Simulation summary

1. Sn2Si3Ge5 [Cm], neutral Si vacancy (site 1 of 3), 30-atom cell, from the pure elements: DFT-PBE ΔEf 0.7 eV
2. HfMgN2(1 1 0) slab [I-42d], 8.6 Å film: optB88-vdW E_vac − E_CBM 2.6 eV